rev-vdW-DF2 gives LaCF (C2/m) a density of 5.74 g cm⁻³, an energy relative to the most stable decomposition products of -8 meV/atom and a D(E_F) of 0.31 per eV per atom.
r2SCAN meta-GGA gives BiPdSe (P2_13) a compression modulus of 87 GPa.